Calculated properties

| formula | space group | case | method | remark | E_surf [J m⁻²] |
|---|---|---|---|---|---|
| Fr2NaAsBr6 | #225 | (110) surface, 15.6 Å slab | PET-MAD-S 1.6+D3(BJ) (machine-learned potential) | - | 0.29 |
| Sr2IrZn | #160 | (11-20) surface, 19.5 Å slab | r²SCAN+SOC | doubtful: it includes the strain energy of another functional's geometry | 0.75 |
| wolframite-type ScNbO4 | P2/c | (110) surface, 11.0 Å film | MACE-MPA-0+D3(BJ) (machine-learned potential) | - | 1.66 |
| CrB-type MnB | - | (001) surface, 17.6 Å slab | PET-OMat-S (machine-learned potential) | - | 3.14 |
| Pt4NiAg | #123 | (110) surface, 5.8 Å slab | DFT-PBEsol | - | 2.19 |
| CeCoC2 | #9 | (010) surface, 7.8 Å slab | r²SCAN+rVV10 | doubtful: it includes the strain energy of another functional's geometry | 1.72 |
| Ta3NbC | #12 | (110) surface, 6.3 Å slab | DFT-PBEsol | - | 3.39 |
| AlNbO4 | #18 | (010) surface, 7.4 Å slab | SevenNet-l3i5 (machine-learned potential) | - | 1.07 |
| CsCaI3 | #167 | (10-10) surface, 10.0 Å slab | PET-OMat-S (machine-learned potential) | - | 0.13 |
| LaRhGeO | #129 | (100) surface, 6.2 Å slab | DFT-r2SCAN | - | 1.39 |
| Ba2Cu4Zn5 | #12 | (100) surface, 10.2 Å slab | SevenNet-l3i5 (machine-learned potential) | - | 0.77 |
| BaCdO2 | Pnma | (001) surface, 6.0 Å film | DFT-PBEsol | - | 0.84 |